DFT results

compound; symmetry; case; method; remark; result
Ge DB with Ge_2O backbonding near the Al2O3/Ge(001) interface; -; 0.3 Å into the Ge from interface 2, the lower (001) face of Ge against Al2O3, total charge 0, reaction: Ge-H → bare Ge + H on a nearby anion; r2SCAN; "one path at one site in one model; not checked against measurements"; forward activation energy 0.46 eV
hydroxylated m-HfO2(-111) with terminal and bridging OH coverages of 2.3 and 2.3 nm⁻²; -; O atom (bonded to C) of intact adsorbed Co(CO)3(NO), coverage 0.76 × 10¹⁴ cm⁻²; HSE06 ΔSCF on r2SCAN+rVV10 geometries; "not checked against measurements; a bond of the surface opens"; E_B(O 1s) − E_B(O 1s, O bonded to C in Co(CO)3(NO) gas) -1.59 eV
reaction Al(C2H5)3Cl* + ZrCp2Cl* → Zr(C2H5)Cp2Cl* + Al(C2H5)2Cl* on Al-terminated D023-ZrAl3(110); -; -; RPBE//rev-vdW-DF2; this method puts whole depositions too far uphill; reaction energy for separately adsorbed reactants and products 0.09 eV
IrAl3; P63/mmc; freestanding 0.43-nm-diameter nanowire oriented along the [2-1-10] direction, 4 atoms/cell, cell formula Al3Ir, 300 K, I ∥ wire axis; r2SCAN; "not checked against measurements; magnetic here, unlike the bulk, perhaps spuriously; another spin state competes"; "ballistic conductance G_b 1.52 G₀; G_ballistic/A 0.822 ×10¹⁵ S/m²; per-area ballistic conductance ratio (G/A)/(G/A)_bulk 3.50; (σ/τ)/(σ/τ)_bulk at equal constant τ 5.47; relative contribution of the higher-conductance spin channel to the ballistic conductance 66 %"